Within r2SCAN, CuIrS2 (C2/m) is found to have a mean Bader effective charge QB of Cu of 0.52 e, a mean Bader effective charge QB of Ir of 0.56 e and a mean Bader effective charge QB of S of -0.54 e. Within r2SCAN, RuSn2 (#140) is found to have a product of resistivity and electron mean free path along the least favourable axis of 13.7 ×10⁻¹⁶ Ω m². La6AsP3Se2 (#12) was studied in r²SCAN+rVV10 (remark: metallic, and in good metals electrons carry most of the heat), where its bulk-to-shear modulus ratio equals 1.71, its longitudinal sound velocity vL equals 4.90 km s⁻¹, its sound velocity vT (shear mode) equals 2.81 km s⁻¹, its average speed of sound equals 3.12 km s⁻¹, its Debye temp. equals 306 K and its amorphous limit of the lattice thermal conductivity equals 0.63 W m⁻¹ K⁻¹. Na2AgPdBr6 (#1) was studied in r²SCAN+rVV10, where its nearest-neighbour bond length d(Pd–Br) equals 2.56 Å, its nearest-neighbour bond length d(Ag–Br) equals 2.70 Å and its nearest-neighbour bond length d(Na–Br) equals 2.89 Å. Within r²SCAN+U shifted to the HSE06 gap, CoAlO3 (R-3) is found to have a direct absorption onset at α = 1 μm⁻¹ of 4.48 eV, a theoretical blueshift of the absorption onset from the bandgap of 0.01 eV, a direct absorption onset at α = 10 μm⁻¹ of 4.63 eV, a direct absorption coefficient at 589 nm of 0.00 per μm and an ideal solar conversion efficiency of a 0.5 micron thick PV cell without phonon-assisted absorption of 0.0 %. PdTe2 (#64) was studied in r²SCAN+rVV10, where its density of states at the Fermi level with spin-orbit coupling equals 0.46 per eV per atom. C49H26 (#1) was studied in r²SCAN + spin-orbit coupling, where its VB spin splitting equals 0.00 meV and its spin-splitting energy ΔE (CB) equals 0.00 meV. LiCuPdF6 (#102) was studied in r2SCAN, where its nearest-neighbour bond length d(Cu–F) equals 1.95 Å, its nearest-neighbour bond length d(Li–F) equals 2.03 Å and its nearest-neighbour bond length d(Pd–F) equals 2.04 Å. NbN (Fm-3m) was studied in r2SCAN, where its mean Bader effective charge QB of Nb equals 1.84 e and its mean Bader effective charge QB of N equals -1.84 e. Within r²SCAN+rVV10, C11H11NO2 (#11) is found to have an effective mass of electrons of 4.70 m_e. Within HSE06, BiTeBr (P3m1) is found to have a theoretical Eg of 1.71 eV. Measurements on it find a band gap of 0.62 eV. Within HSE06, NaCu2SbCl6 (#148) is found to have a theoretical Eg of 3.23 eV.